Simulation summary

When COZr2 (space group P4/mmm) is calculated with HISS+SOC (remark: doubtful: the cell and its end members may not have kept one structure), the mixing enthalpy with respect to Fm-3m ZrC and Fm-3m ZrO is -172.2 meV atom⁻¹.